According to RPBE, H at the coincidence interface of Al(111) with Al2-terminated α-Al2O3(0001) (solute coverage 1 atom per 0.83 nm², 3:1 coincidence cell, 30° rotation, Al2O3 strained 2.8% and 2.8%) (remark: not checked against measurements; an idealized interface, with no sites tried inside the Al2O3; the interface's composition is only metastable) has a segregation energy from an interstitial site in bulk Al (negative if bound) (most stable site) of -0.58 eV.
At the PBEsol level, O in fcc Al at the Σ = 11 symmetric tilt boundary, GB plane (113), rotation axis [1-10] (A = 0.93 nm² per solute) (remark: the same calculation in r2SCAN missed its lab check) shows a segregation energy from an interstitial site in bulk Al (negative if bound) (most stable site) of -0.09 eV.